With HSE, we obtain for interstitial Cl in Al8SbAs7 [F-43m] (an ordered alloy) a distance from the Cl atom to its nearest neighbour, Al (charge +1) of 2.21 Å and a distance from the Cl atom to its nearest neighbour, Al (charge -1) of 2.44 Å.
With r2SCAN+rVV10, we obtain for Cl on As's site in Al4Sb3As [P-43m] (an ordered alloy) a distance from the Cl atom to its nearest neighbour, Al (charge +2) of 2.43 Å, a displacement of the Cl atom from the lattice site (charge +2) of 0.41 Å, a distance from the Cl atom to its nearest neighbour, Al (charge 0) of 2.38 Å and a displacement of the Cl atom from the lattice site (charge 0) of 1.14 Å.